When the complex formed by an Y vacancy and an interstitial O atom in yttrium monosilicide in Cmcm, No. 63 (in a hole beside the vacant site) is calculated with RPBE (remark: not checked against measurements; probably only metastable against splitting into two defects), the E_f − E_f,min for O sites, Y-rich limit bounded by zero native defect formation energy is 4.99 eV, the E_f − E_f,min for O sites, Si-rich limit bounded by zero native defect formation energy is 0.88 eV and the formation energy above that of the most favorable O site, for chemical potentials at the middle of their allowed range is 2.49 eV. We ran r²SCAN on the complex formed by an Al vacancy and an interstitial O atom in Al8Mo3 intermetallic in C2/m, No. 12 (V_Al on Wyckoff 4i with nearest neighbor Al at 2.68 Å, β = 101°) (remark: not checked against measurements) and found that its E_f − E_f,min for O sites, Al-rich limit bounded by zero native defect formation energy is 3.08 eV, its E_f − E_f,min for O sites, Mo-rich limit bounded by zero native defect formation energy is 0.53 eV and its formation energy above that of the most favorable O site, for chemical potentials at the middle of their allowed range is 1.17 eV. We ran RPBE on the complex formed by a Cu vacancy and an interstitial O atom in Cu3Al intermetallic in Pmmn, No. 59 (V_Cu on the 2b site, cell setting with a < b) (remark: not checked against measurements; a lower pair with a displaced host atom isn't counted) and found that its E_f − E_f,min for O sites, Cu-rich limit bounded by zero native defect formation energy is 0.02 eV, its E_f − E_f,min for O sites, Al-rich limit bounded by zero native defect formation energy is 0.00 eV and its formation energy above that of the most favorable O site, for chemical potentials at the middle of their allowed range is 0.00 eV. When interstitial O next to a vacancy of Ca in Al2Ca in Fd-3m is calculated with GGA-PBEsol (remark: not checked against measurements), the E_f − E_f,min for O sites, Al-rich limit bounded by zero native defect formation energy is 0.72 eV, the E_f − E_f,min for O sites, Ca-rich limit bounded by zero native defect formation energy is 2.73 eV and the formation energy above that of the most favorable O site, for chemical potentials at the middle of their allowed range is 1.73 eV. When interstitial O next to a vacancy of Al in Al2La in Fd-3m is calculated with RPBE (remark: not checked against measurements), the E_f − E_f,min for O sites, Al-rich limit bounded by zero native defect formation energy is 1.68 eV, the E_f − E_f,min for O sites, La-rich limit bounded by zero native defect formation energy is 0.49 eV and the formation energy above that of the most favorable O site, for chemical potentials at the middle of their allowed range is 1.07 eV.